We ran r²SCAN on EuPd6Bi in Cmmm and found that its D(E) averaged from about 0.4 eV below to about 0.4 eV above E_F is 0.929 states/eV per atom, its spin polarization P close to the Fermi level is 60.38 % and its maximum local spin moment is 6.583 Bohr magnetons.